Simulation summary

According to r2SCAN+rVV10, the (1 1 0) facet of NaNiO₂ (sodium nickel dioxide) in P2₁/c (11.7 Å thick layer) has an ionization potential (IP) of 4.21 eV.

According to DFT-HSE06, the (11-20) facet of AsGa₄NP₂ in P3m1 (7.4 Å thick layer) has an ionization potential (IP) of 5.65 eV.

At the DFT-HSE06 level, the (1 0 1) facet of titanium telluride Ti₅Te₄ in I4/m (3.4 Å thick layer) shows an ionization potential (IP) of 4.65 eV.

At the HISS level, the (010) surface of InBiTe in Pnma (8.9 Å film) shows an ionization potential (IP) of 4.86 eV.

According to DFT (LDA), a sheet of ScAgP2Se6 in P-31c (3 layers) (remark: doubtful: the cell may not be fully relaxed) has an ionization potential (IP) of 5.75 eV.

According to DFT-PBEsol, a (11-20) slab of BaTiF₆ (barium fluorotitanate) (with a thickness of about 7 Å) has an ionization potential (IP) of 9.22 eV.

According to HISS+SOC, the (11-20) surface of In4PAsSb2 in P3m1 (4.4 Å film) has an ionization potential (IP) of 5.72 eV.

According to HSE12s, the (0 1 0) facet of barium iridium oxide BaIrO₅ in P-1 (11.6 Å thick layer) has an ionization potential (IP) of 5.91 eV.

At the DFT-HSE06 level, the (11-20) surface of Rb2YScS4 in P-3m1 (3.9 Å film) shows an ionization potential (IP) of 5.77 eV.

According to r2SCAN+rVV10, a 2D slab of MoO₂Cl₂ (dichlorodioxomolybdenum(VI)) has an ionization potential (IP) of 8.48 eV.

According to HISS, the (11-20) facet of potassium uranium fluoride KUF₆ in R-3 (11.5 Å thick layer) has an ionization potential (IP) of 10.32 eV.

At the HISS level, the (11-20) facet of HgSeTeZn in P3m1 (4.3 Å thick layer) shows an ionization potential (IP) of 6.31 eV.

According to DFT-HSE06, the (11-20) surface of LiAuC2 in P-6m2 (9.4 Å film) has an ionization potential (IP) of 6.67 eV.

According to vdW-DF2, the (0 1 0) facet of copper cadmium aluminum sulfide CuCdAlS₃ in Cm (7.6 Å thick layer) has an ionization potential (IP) of 5.49 eV.

At the r2SCAN+rVV10 level, N substituting for S (site 2 of 3) in a sheet of HfPt2S3Se3 (1 in 9) (remark: doubtful) shows an ionization potential (IP) of 5.75 eV.

According to DFT-HSE06, a (11-20) slab of potassium iridium sulfide KIrS₂ (thickness ≈ 11 Å, indices referred to the ordered cell, Cs substituted for the outermost K) has an ionization potential (IP) of 3.20 eV.

At the BEEF-vdW level, a (010) slab of mercury zinc sulfide Hg₃ZnS₄ (thickness ≈ 8 Å, indices referred to the ordered cell, Te substituted for the outermost S) shows an ionization potential (IP) of 5.20 eV.

According to DFT-PBEsol, a (010) slab of ClCs₂HO (thickness ≈ 9 Å, indices referred to the ordered cell, Rb substituted for the outermost Cs) has an ionization potential (IP) of 4.76 eV.

According to HSE06+D3(BJ), a sheet of ScSbSe2Te in Cm (2 layers) (remark: doubtful) has an ionization potential (IP) of 4.88 eV.

According to MS-PBEl, a sheet of SnSe2 in R-3m (2 layers) has an ionization potential (IP) of 6.06 eV.

At the MVS level, Br substituting for Se (next to 1 Mo and 2 Re) in a sheet of TaMoReSe6 (1 in 18) (remark: doubtful) shows an ionization potential (IP) of 4.93 eV.

According to DFT-HSE06, a (001) slab of InI₂ (indium(I) tetraiodoindate(III)) (~11 Å thick, outermost I replaced by Br) has an ionization potential (IP) of 6.50 eV.

According to PBEsol+D3(BJ), a 2D slab of Ga₆SSe₃Te₂ in Cm (2-layer-thick film) (remark: doubtful) has an ionization potential (IP) of 5.38 eV.

At the DFT-r2SCAN level, the (11-20) facet of lead cadmium telluride Pb₂CdTe₃ in P-3m1 (11.1 Å thick layer) shows an ionization potential (IP) of 4.98 eV.